Computed values

DD-PBE0 predicts that one excess H2O in molecular or dissociated (2 OH) form in a-InGaZnO (In/Ga/Zn = 5/1/6) (at a site beside a void where it rests at charge 0 as two hydroxyls, with O bonded to Zn at 2.01 Å, Zn at 2.18 Å, In at 2.21 Å, and O bonded to Ga at 2.04 Å, In at 2.35 Å, Zn at 2.38 Å, Fermi level at the conduction band minimum, against water vapour) (remark: a learned potential made the glass; not checked against measurements, and a related check on crystals missed; without dispersion; one site in one model; includes a lasting rearrangement of the glass) has a formation energy in charge state 0 of -0.74 eV.